{"compound": "reaction Co(Me-amd)2* → Co(Me-amd)* + Me-amd* on Si-terminated CoSi2(111) precovered with 8.1 H per nm²", "system": "1.49 nm² cell, Me-amd: N,N'-dimethylacetamidinate", "method": "rev-vdW-DF2", "remark": "the layer has a lower arrangement that the search missed; the saddle has no imaginary mode on a rigid slab", "Co-N separation at the saddle point for the dissociating bond [Å]": 2.56, "Q_ads^TS (Bader, net) [e]": -1.28, "ZPE difference between transition state and initial state [eV]": 0.00}
{"compound": "In_Hf defect near the interface between amorphous HfO2 and the amorphous In3GaZn2O8 beneath it", "system": "5.6 Å into the amorphous HfO2 from interface 2, at a site bonded to 6 O", "method": "TASK", "remark": "one site in one model; a metastable level in HSE06; involves a charge at which the stack's own anions bond to each other; the same calculation in HSE06 missed its lab check", "Et − Ev (+1/0), a-In3GaZn2O8 [eV]": 0.42}
{"compound": "atomic H on the Al-terminated θ-CuAl2(001) surface", "system": "1.4 H atoms/nm², most stable site", "method": "rev-vdW-DF2", "H vibrational frequency (lowest of three modes, frozen lattice) [cm⁻¹]": 359, "H vib. freq. (fixed host, 2nd highest of 3 modes) [cm⁻¹]": 454, "H vibrational frequency (highest of three modes, frozen lattice) [cm⁻¹]": 1699}
{"compound": "diamond-cubic germanium", "system": "Ga-N pair (GaGe–NGe), at the measured lattice, charge 0, atom: N with 3 Ge at 2.08 to 2.09 Å and 1 Ga at 2.18 Å, part of the defect", "method": "r²SCAN", "N Bader charge q (ground state) [e]": -1.34}
{"compound": "amorphous In-Ga-Zn oxide (In:Ga:Zn = 2:1:3)", "system": "O atom (bonded to 2 In and 2 Zn; 2.57 Å from the defect) at interstitial H (charge -1; as H on metal; nearest metals Zn at 1.7 Å, Zn at 1.7 Å, Zn at 2.5 Å, Zn at 2.7 Å and In at 3.0 Å)", "method": "HSE06 on r2SCAN geometries", "remark": "such values missed their lab check; a learned potential made the glass; usually not the lowest form at this charge; includes a lasting rearrangement of the glass", "¹⁷O quadrupole coupling constant (C_Q) [MHz]": 2.96}
{"compound": "cubic carbon", "space_group": "No. 227", "system": "Cr at a substitutional site (CrC), charge -1, 1 unpaired electron, no free-carrier scattering", "method": "HSE06 (partly with r2SCAN force constants) + T-matrix and Boltzmann transport", "remark": "the same calculation in r2SCAN missed its lab check on dopants that give free carriers; leaves out scattering by the defect's spin or reorientation; rough, as its electronic state depends on the k-points", "n_defect for a 10% reduction in κL at 300 K [cm^-3]": 1.4e+18, "n_defect for a 50% reduction in κL at 300 K [cm^-3]": 2.1e+19}
{"compound": "wurtzite aluminum nitride", "space_group": "No. 186", "system": "Li-Sc pair (LiAl–ScAl), charge -1, spin 1/2, about Cs symmetry, nucleus: Al with 4 N at 1.88 to 1.91 Å, 2.92 Å from the atom with the most spin", "method": "HSE06", "remark": "the isotropic part lacks core polarization", "²⁷Al Fermi contact coupling A_iso [MHz]": 7.38, "b(²⁷Al) = (A∥ − A_iso)/2 [MHz]": 0.35}
{"compound": "subsurface interstitial S under the Si-terminated NbSi2(10-12) surface", "system": "1.0 S atoms/nm², most stable site 2.15 to 4.3 Å deep", "method": "RPBE on rescaled rev-vdW-DF2 geometries", "remark": "the same calculation in rev-vdW-DF2 missed its lab check on pure metals; metastable, as a structure with a displaced host atom lies over 1 eV lower", "sulfur absorption energy from H2S gas with release of H2 gas (positive = endothermic) [eV]": 4.28, "relative energy vs. surface S [eV]": 5.94}
{"compound": "Ga dangling bond (back-bonds to two As and one O) near Al2O3 on In0.5Ga0.5As(001) with a cation-terminated surface", "system": "0.5 Å into the In0.5Ga0.5As from interface 1, the upper cation-terminated (001) face of In0.5Ga0.5As against Al2O3, total charge 0, reaction: Ga-H + HF → Ga-F + H2", "method": "r²SCAN", "remark": "one path at one site in one model; not checked against measurements", "relative energy of the initial configuration (zero: neutral passivated defect alone + gaseous HF) [eV]": -0.38, "relative energy of the transition structure (zero: neutral passivated defect alone + gaseous HF) [eV]": -0.02, "final-state energy relative to the isolated neutral passivated site and gas-phase HF [eV]": -0.97, "reaction energy referenced to isolated reactants, with the products fully separated [eV]": -0.97}
{"compound": "amorphous In-Ga oxide (In:Ga = 1:1)", "system": "O atom (bonded to 2 In and 1 Ga at 1.91 to 2.12 Å) (the lower in coupling of 2 such), defect-free, quenched sample 8", "method": "HSE06 on r2SCAN geometries", "remark": "such values missed their lab check; a learned potential made the glass", "¹⁷O quadrupole coupling constant (C_Q) [MHz]": 4.08}
{"compound": "amorphous SiOₓ with x = 1.75 (modelled as Si40O70)", "system": "reaction Si-O + H2 → Si-H + H-O of one molecule with one Si-O bond, at one 1.61 Å bond picked as typical, with the attacked Si bonded to 4 O, and the leaving O to 2 Si at an angle of 123° to the bond", "method": "r2SCAN on r2SCAN+rVV10 geometries", "remark": "not checked against measurements; the glass is a bond-switching model", "energy of the molecular precursor state relative to the gas-phase molecule plus the empty glass [eV]": -0.01}
{"compound": "elementary step N2H4* → NH2NH* + H* on N(CH3)2-covered Mo(110) with 2.7 preadsorbed N(CH3)2 per nm²", "system": "1.12 nm² cell", "method": "harmonic transition-state theory on rev-vdW-DF2", "remark": "this method missed its lab check on clean surfaces' barriers", "log10 of the forward rate constant in s⁻¹ at 200 °C": 9.7, "log10 of the forward rate constant in s⁻¹ at 300 °C": 10.2, "log10 of the forward rate constant in s⁻¹ at 400 °C": 10.6, "log10 of the reverse reaction rate per site in s⁻¹ at unit coverages and 300 °C": -3.0}
{"compound": "a-SiO2 (4.1 OH/nm²)", "system": "band of the rock of SiH3 bonded to O (2 modes per cell) at the reacting site after the step O-H* + SiH3(NiPr2) → O-SiH3* + HNiPr2, 1.5 nm² cell", "method": "r2SCAN+rVV10", "remark": "such values missed their lab check in r2SCAN+rVV10; one small patch, and a learned potential made the glass; the product may have lower forms; less sure, as it couples to atoms that were held", "harmonic wavenumber of the lowest mode in the band [cm⁻¹]": 738, "position of the band's highest-lying mode in the harmonic approximation [cm⁻¹]": 755, "ω_harm for an E-field along the surface normal [cm⁻¹]": 755, "IR frequency in the harmonic approximation, with the E-field along the surface [cm⁻¹]": 739}
{"compound": "F interstitial in 1:4:1 (In:Ga:Zn) amorphous In-Ga-Zn oxide", "system": "at a site where it rests at charge -1 as a fluoride ion, with F bonded to Ga at 1.84 Å, Ga at 2.19 Å, Fermi level at the conduction band minimum, against ½F2", "method": "DD-PBE0", "remark": "a learned potential made the glass; not checked against measurements; one site in one model; includes a lasting rearrangement of the glass", "energy required to form the defect in charge state -1 [eV]": -3.74}
{"compound": "F on O's site in amorphous In2O3", "system": "mean over sites", "method": "HISS", "remark": "a learned potential made the glass; not checked against measurements; the sites that gave a value needn't be typical; some of the neutral vacancies are shallow in r2SCAN, and may ionise in a larger cell", "Fermi level, counted upwards from the conduction band minimum, at which the ion takes two electrons and parts into a neutral O vacancy and a distant ion (charge +1) [eV]": 0.60}
{"compound": "Sn substituting for Co at the coincidence interface of Si-terminated CoSi2(111) with two sheets of graphene", "system": "one solute atom per 1.10 nm², matched at 3:7 surface cells, rotated by 10.9°, graphene strained by 0.1% and 0.1%", "method": "RPBE+D4", "remark": "the same calculation in r2SCAN missed its lab check; an idealized interface, with no sites tried inside the graphene", "change in ideal work of separation per segregant atom, Rice-Wang thermodynamic model, segregant on the CoSi2 fracture surface (negative if embrittling) [eV]": -0.39}
{"compound": "clean GaAs(110)", "system": "O atom (in CH3O; bonded to C, and to Ga of the surface) of the adsorbed product of the step MeOH → OMe* + H* (MeOH dissociates at a bond to H), coverage 0.74 per nm²", "method": "r2SCAN on r2SCAN+rVV10 geometries", "remark": "the product may have lower forms", "ground-state QTAIM charge of O [e]": -1.19, "Q_Bader of O (final state, incl. core-hole charge) [e]": -0.71, "change in adsorbate Bader electron population from the ground state to the core-hole state (overestimates electron transfer)": 0.30}
{"compound": "Ruddlesden-Popper Sr4Hf3O10", "system": "(001) film at +2% biaxial strain, space group P21/c", "method": "r2SCAN+rVV10", "remark": "not checked against measurements; the Ruddlesden-Popper cell can't hold tilts that may lower it", "strain-induced energy change ΔE from the zero-stress state [meV per formula unit]": 161.0, "average biaxial stress (+ tensile, − compressive) [GPa]": 5.4}
{"compound": "reaction ScCp3(g) + 1/2 Si2H6(g) → ScSi(s) + 3 CpH(g)", "method": "optB88-vdW//rev-vdW-DF2", "remark": "this method missed its lab check, putting depositions too far uphill", "electronic energy of reaction [eV]": 1.53, "ΔG_rxn (200 °C, each gas at 1 bar) [eV]": 0.47, "ΔG_rxn (300 °C, each gas at 1 bar) [eV]": 0.24, "ΔG_rxn (400 °C, each gas at 1 bar) [eV]": 0.01}
{"compound": "SiH2I2 adsorbed on fluorinated bixbyite Y2O3(111), with 3.1 bridging F per nm²", "system": "coverage 0.52 per nm², intact", "method": "RPBE-D3//r2SCAN+rVV10", "remark": "not checked against measurements; at best metastable, as a reacted form is lower in r2SCAN+rVV10", "E_slab+ads − E_slab − E_ads,free [eV]": -1.06}
{"compound": "HCl-dosed hydroxylated m-ZrO2(-111), 4.5 bridging OH/nm² before dosing and 3.0 HCl/nm² adsorbed", "system": "reaction HCl(g) → HCl(surface, split or whole), 1.33 nm² cell", "method": "RPBE//r2SCAN+rVV10", "remark": "not checked against measurements; a rebuilt layer, which a real surface needn't reach", "average ΔE of reaction over the coverage range from zero to the present coverage [eV]": -1.09, "mean ΔE_rxn from 1.5 nm⁻² up to this coverage [eV]": -0.97}
{"compound": "a-In–Ga–Zn–O with cation ratio In:Ga:Zn = 1:3:2", "system": "O atom (bonded to 1 In, 1 Ga and 2 Zn; 2.93 Å from the defect) at an O vacancy holding two H (charge 0; as two H on metals; the missing O was bonded to 2 Ga and 2 Zn; nearest metals Zn at 1.9 Å, Ga at 2.0 Å, Ga at 2.1 Å, Zn at 2.4 Å and Zn at 3.4 Å)", "method": "r²SCAN", "remark": "not checked against measurements; a learned potential made the glass; with the core hole its sign may differ", "O 1s BE shift (initial state only) vs. mean O BE of the defect-free film [eV]": -0.19, "initial-state oxygen 1s core-electron binding energy minus that of the same atom without the defect [eV]": 0.15}
{"compound": "process e⁻ + B(NCO)3 → B(NCO)2 + NCO⁻ (dissociative attachment, gas phase)", "method": "CCSD(T)//ωB97X-D3(BJ)", "remark": "not checked against measurements", "thermochemical reaction threshold ΔE(0 K) [eV]": 2.09}
{"compound": "hydroxylated rutile SnO2(110) with 4.7 terminal and 4.7 bridging OH groups per nm²", "system": "reaction O-Sn(tBu)(NMe2)2* + H2O → O-Sn(tBu)(NMe2)(OH)* + HNMe2 (co-reactant's ligand exchange; following O-H* + Sn(tBu)(NMe2)3 → O-Sn(tBu)(NMe2)2* + HNMe2; the grafted Sn is bonded to one O of the surface), 1.29 nm² cell", "method": "r2SCAN+rVV10", "remark": "other bonds change too; sensitive to the slab's thickness", "length of the newly formed Sn-O bond in the product [Å]": 1.96}
{"compound": "diffusion of the interstitial H along the coincidence interface of tetragonal MoSi2(110) with Ru(0001)", "system": "matched at 7:19 surface cells, rotated by 4.2°, Ru strained by 1.6% and 1.3%", "method": "RPBE", "remark": "the same calculation in r2SCAN missed its lab check; an idealized interface", "ΔEm ([-111]) [eV]": 0.42, "in-plane diffusion barrier normal to [-111] [eV]": 0.42, "lowest activation energy for migration along the boundary minus that in the bulk [eV]": 0.06, "migration barrier in the easiest direction minus the bulk's, plus the segregation energy [eV]": -0.85}
{"compound": "single W adatom on Cu(111) covered by one pseudomorphic Rh layer", "method": "PBEsol", "remark": "the added element's arrangement is assumed", "place-exchange energy with a surface atom [eV]": -1.010}
{"compound": "tetragonal Al3Os2", "space_group": "No. 139", "system": "freestanding NW (wire axis ∥ [110], D = 0.77 nm), 15 atoms per repeat, as Al9Os6", "method": "r²SCAN", "remark": "magnetic here, unlike the bulk, perhaps spuriously; another spin state competes", "maximum atomic magnetic moment [Bohr magnetons]": 0.29, "minimum atomic magnetic moment m_min (negative when opposite to the largest moment) [Bohr magnetons]": -0.01, "net total of the atom-resolved magnetic moments (15-atom cell) [Bohr magnetons]": 1.11}
{"compound": "Al(CH3)3* → Al(CH3)2* + CH3* on I-precovered (5.2 nm⁻²) Al/Sc-terminated Al3Sc(111)", "system": "1.16 nm² cell", "method": "r2SCAN+rVV10//rev-vdW-DF2", "remark": "the same calculation in rev-vdW-DF2 missed its lab check on clean surfaces' barriers; the layer rearranges into a higher form than its reference, and a lower one may exist; it binds differently on the clean surface", "ΔΔE_TS (covered − clean, each vs. gas phase) [eV]": 0.88}
{"compound": "monoclinic HfO2", "space_group": "P21/c", "system": "In on Hf's site next to La on Hf's site, charge -1, spin 1/2, about C1 symmetry", "method": "r2SCAN on HSE06 geometries", "remark": "this charge is never the stable one", "integrated spin density summed over all Hf sites [electrons]": -0.02, "integrated spin density summed over all In sites [electrons]": -0.01, "integrated spin density summed over all La sites [electrons]": 0.03, "integrated spin density summed over all O sites [electrons]": 1.00}
{"compound": "SiI3OC(CH3)(CHC(CH3)(O))* → SiI2OC(CH3)(CHC(CH3)(O))* + I* on Ni/Si-terminated NiSi(010) (axes b < a < c)", "method": "r2SCAN+rVV10//rev-vdW-DF2", "remark": "the same calculation in rev-vdW-DF2 missed its lab check; the barrier may be too low, as DFT didn't follow the whole path; it probably has a faster way to split", "ETS relative to the gas-phase reactant [eV]": -2.96}
{"compound": "trigonal ditantalum nitride", "space_group": "No. 162", "system": "Cr diffusing by the vacancy mechanism, on Ta's site, paired with a vacancy of Ta", "method": "RPBE on r2SCAN geometries", "magnetic moment of Cr at the transition state [Bohr magnetons]": 0}
{"compound": "GaAl7N8", "space_group": "Cm", "system": "vanadium (V, which isn't a vacancy) on Al's site, an ordered alloy, on the 4b site with 4 N neighbours at a mean 1.89 Å", "method": "DD-RSH-CAM", "minimum V–N interatomic distance in charge state +2 [Å]": 1.79, "V displacement from the ideal lattice site, charge state +2 [Å]": 0.01, "minimum V–N interatomic distance in charge state +1 [Å]": 1.87, "V displacement from the ideal lattice site, charge state +1 [Å]": 0.04, "minimum V–N interatomic distance in charge state 0 [Å]": 1.96, "V displacement from the ideal lattice site, charge state 0 [Å]": 0.04}